First-principles data

When Ca3Ag2Au (P4/mmm) is calculated with r²SCAN, the energy of formation is -0.5 eV/atom.

We ran r²SCAN on L21 Fe2ZrSi and found that its bulk modulus is 219 GPa.

We ran r²SCAN on barium cuprate (R-3m) and found that its energy of formation is -1.7 eV/atom.

When Sm3ReO8 (P21/c) is calculated with r²SCAN (remark: 4f levels left out), the energy above hull is 0.0 meV/atom, the density is 8.27 g/cm³ and the formation energy with spin-orbit coupling is -3.079 eV/atom.

We ran r²SCAN on Ba6AuIn (R-3) and found that its elastic constant (C15) is 1.6 GPa.

When Y2CoPt3Si4 (P-4m2) is calculated with r²SCAN, the states at Fermi level with spin-orbit coupling is 0.38 per eV per atom and the cohesive energy with spin-orbit coupling is 5.76 eV/atom.

We ran r²SCAN on Ca2Cu2Sn (Immm) and found that its bulk modulus is 57 GPa.

We ran r2SCAN+rVV10 on AuAlTe2 (I-42m) and found that its volume is 31 Å³/atom.

When delafossite CuCoO2 (R-3m) is calculated with r2SCAN+U shifted to the HSE06 gap, the refractive index at long wavelengths is 2.72, the electronic permittivity is 7.41, the refractive index at 589 nm is 2.98, the birefringence at long wavelengths is 0.171, the birefringence at 589 nm is 0.238 and the onset of direct absorption at 1 per μm is 3.21 eV.

We ran r²SCAN on CaMg4Pd (Pmma) and found that its states at the Fermi level is 0.48 per eV per atom.

When MgZn11Al (C2/m) is calculated with r²SCAN, the nearest neighbours (Zn–Zn) is 2.54 Å, the nearest neighbours (Zn–Al) is 2.58 Å and the nearest neighbours (Mg–Zn) is 3.07 Å.

We ran r²SCAN on Mn3Ir (P63/mmc) and found that its permittivity at 633 nm (ε1) is 3.1 and its permittivity at 633 nm (ε2) is 24.